{"compound": "β-Sn3N4", "method": "r²SCAN", "remark": "doubtful: it includes the strain energy of another functional's geometry", "E_form [eV/atom]": 0.21}
{"compound": "6H-ZnS", "space_group": "#186", "system": "neutral vacancy on the Zn sublattice (site 3 of 3), 36-atom cell", "method": "PBE+D4", "theoretical largest energy gap near the Fermi level [eV]": 2.127, "theoretical energy gap between occupied and unoccupied states [eV]": 0.000, "experiment": "undoped ZnS (6H, P63mc): band gap 3.84 eV"}